First-principles data

We ran DFT (PBE) on Si7C (space group P-43m) (remark: doubtful: it includes the strain energy of another functional's geometry) and found that its ΔE<sub>mix</sub> vs. Fd-3m C and Fd-3m Si is 171.9 meV atom⁻¹.

We ran Tersoff (force field) on Si3C5 (space group P-43m) and found that its ΔE<sub>mix</sub> vs. Fd-3m C and Fd-3m Si is 89.14 meV atom⁻¹.

We ran PET-MAD-S 1.6 (machine-learned potential) on SiC<sub>3</sub> (space group P-4m2) (remark: doubtful: the cell and its end members may not have kept one structure) and found that its ΔE<sub>mix</sub> vs. Fd-3m C and Fd-3m Si is 379.0 meV atom⁻¹.

We ran DFT (PBE) on Si<sub>5</sub>C<sub>3</sub> (space group P-43m) and found that its ΔE<sub>mix</sub> vs. Fd-3m C and Fd-3m Si is 156.8 meV atom⁻¹.